Q: What does rev-vdW-DF2 give for breakdown of Ti(NH)Br4 already adsorbed on N/Ti-terminated TiN(100) into TiBr4* and NH*?
A: The Ti-N distance in the transition state (breaking bond) is 3.02 Å, the magnitude of the transition state's imaginary frequency (rigid slab) is 210 cm-1, the net Bader charge on the adsorbate in the transition state is -1.46 e and the zero-point correction to the forward barrier is -0.03 eV.